compound & symmetry & functional & density of states within about 0.2 eV of the Fermi energy [states/eV per atom] \\
\hline
Mg$_{2}$PbSi & No. 194 & GGA-PBE & 0.516 \\